Calculated properties

cubic Co₂ZnSi (Fm-3m, no. 225) by r²SCAN -> Co 3d projected DOS at the Fermi level (states/eV per Co atom) 0.43, Zn 3d projected DOS at the Fermi level (states/eV per Zn atom) 0.014, Si 3p projected DOS at the Fermi level (states/eV per Si atom) 0.16